First-principles data

PBEsol predicts that an Os adatom on Au(100) (remark: the same calculation in r2SCAN+rVV10 missed its lab check on barriers; the adatom is metastable, as it's lower once it enters or rearranges the surface) has an E_a for hopping along the fast-diffusion direction of 1.690 eV and an activation energy for adatom exchange with a surface atom of 0.124 eV.

r²SCAN+rVV10 gives the band of the bend of OH bonded to two Al (the 3rd highest in wavenumber of 3 such; one mode per cell) at the reacting site before the step O-H* + SiPh(OMe)3 → O-SiPh(OMe)2* + MeOH on hydroxylated alpha-Al₂O₃ (0001) carrying 15.3 × 10¹⁴ bridging OH/cm² (simulation cell of 1.4 nm²) (remark: such values missed their lab check in r2SCAN+rVV10; less sure, as it couples to atoms that were held) a harmonic frequency of 764 cm⁻¹ and a harmonic frequency ω of the deuterated analog (D for H) of 607 cm⁻¹.

r²SCAN gives sulfur at the carbon position complexed with a silicon monovacancy in 4H-silicon carbide (hk configuration, C(h) and Si(k) sites, total magnetic moment 2 μ_B for q = 0 and 1 μ_B for q = -1) (remark: the spin is unsure; such barriers missed their lab check, and real ones can be far lower) a nonradiative electron capture barrier in the Marcus approximation, charge state 0 before capture of 0.63 eV and a Marcus hole-capture barrier, q = -1 of 1.31 eV.

r²SCAN with HSE06 band edges predicts that cadmium at the zirconium position in HZO (HfZrO₄) (P2₁) (alloy with an ordered atomic arrangement) (remark: a further charge may be stable) has a max. stable charge state q of 0.00 e and a lowest stable charge state of -2 e.

PBE0-D3(BJ) on r²SCAN+rVV10 geometries gives the reaction Si-O + H2 → Si-H + H-O of one molecule with one Si-O bond in glassy Si₄O₅N₂ (attack on Si bonded to 2 O and 2 N, cleaving one typical 1.63 Å bond to O that bridges 2 Si at 152°) (remark: not checked against measurements; a learned potential made the glass) an energy of the pre-reaction complex relative to the gas-phase molecule and the bare glass of -0.17 eV.

HSE06 gives Ti on Ga's site next to interstitial O in beta-Ga2O3 (C2/m) (charge 0, spin 1/2, on the Ga site with 6 O at a mean 2.00 Å, about C1 symmetry, nucleus: Ga with 5 O at 1.85 to 2.01 Å, 2.01 Å from the atom with the most spin) (remark: this charge is never the stable one; the isotropic part lacks core polarization) a ⁶⁹Ga isotropic hyperfine coupling of -99.1 MHz and an axial hyperfine coupling constant b of ⁶⁹Ga (with A∥ = a + 2b) of -2.81 MHz.

r²SCAN+rVV10 gives AsH₃ on clean AlN(10-10) (molecular adsorption, coverage 1.08 nm⁻²) (remark: at best metastable, as a reacted form is lower in r2SCAN+rVV10) a closest bonding distance of adsorbate As to surface Al of 2.61 Å and a largest change in As–H bond distance upon adsorption of -0.020 Å.

ωB97M-V/SMD//B3LYP-D4 gives cleavage of the SiHF-Si back bond (the Si-Si bond) by aqueous OH⁻ and N(CH₃)₄⁺ on an edge of a ten-atom Si cluster capped with H, representing a Si(100) face (3 extra explicit H2O, [preassociated etchant] = 1 M, associative mechanism) (remark: this method missed its lab check; no saddle was found, so a constrained structure stands in for it) a ΔG at 25 °C from the separated reactants to the first transition state (Si–O bond formation with hydrogen transfer) of 23.9 kJ/mol and a Gibbs free energy of TS2 (Si–Si bond cleavage) relative to the separated reactants at 25 °C of -26.1 kJ/mol.

r²SCAN ΔSCF gives a Ga atom (with a share of the trapped electrons; neighbours O at 1.86, 1.93 and 1.93 Å; nearest metal Ga at 2.46 Å; 1.7 Å from the defect) at an O vacancy with one H 2.1 Å away (charge -1; as H on metal; the missing O was bonded to 3 Ga; the metals nearest to the vacant site are Ga at 1.5 Å, Ga at 1.7 Å, Ga at 2.5 Å, Ga at 3.5 Å and Zn at 3.5 Å) in amorphous Ga-Zn oxide (Ga:Zn = 5:1) (remark: not checked against measurements; a learned potential made the glass; metals trap two of the electrons; without the cell's charged background, about 0.2 eV higher per unit of positive charge) a XPS chemical shift ΔE_b of the Ga 2p level relative to its mean in the defect-free film of -0.71 eV.

r²SCAN-D4/SMD//B3LYP-D4 predicts that the aqueous cleavage of the Si-B bond of SiH2(OH)-BH3⁻ (a cluster model of boron-doped silicon) by F⁻ with NH4⁺ (3 further explicit waters, etchant at 1 mol/L, its parts already together, direct path with no adduct) (remark: this method missed its lab check) has a Gibbs free energy of the reactant complex relative to the separated reactants at 25 °C of 18.2 kJ/mol, a first-TS Gibbs energy measured from the separated reactants, 2 H transfers, 25 °C of 108.4 kJ/mol, a free energy ΔG of the first reaction intermediate (scissile bond intact) relative to the separate reactants at 25 °C of 52.4 kJ/mol, a TS2 free energy vs. free reactants (2 H transfers, 25 °C) of 54.0 kJ/mol, a ΔG_INT2 vs. infinitely separated reactants, intact bond, 25 °C of 42.4 kJ/mol and a Gibbs energy of the third transition state relative to the separated reactants (Si-F forms and Si-B breaks, 25 °C) of 52.2 kJ/mol.

r²SCAN+rVV10 predicts that an N atom (bonded to C and W) of intact adsorbed W(NtBu)2(NMe2)2 on clean β-Si₃N₄(0001) slab (adsorbate coverage of 0.67 per nm²) (remark: the surface is metastable, as it has a lower form; partly dissociated, with a bond stretched by over 18%) has a nitrogen–carbon bond length of 1.48 Å, a nitrogen–tungsten bond length of 1.77 Å and a z − z(top heavy atom of the adsorbate-free surface) of 2.9 Å.

PBEsol on r²SCAN+rVV10 geometries predicts that an isolated slab of 6 cation layers cleaved from bulk rutile TiO₂ (P42/mnm) along the (110) plane (p(2×1), clean surfaces, 1 Si on Ti sites per 38 Å², dopants in the top cation layer) (remark: not checked against measurements) has a solution energy (taking up α-cristobalite and giving off rutile TiO2) of 0.851 eV per Si and a change in the vacuum level difference across the slab relative to the undoped slab (surface closer to the dopants minus surface farther away) of 0.10 eV.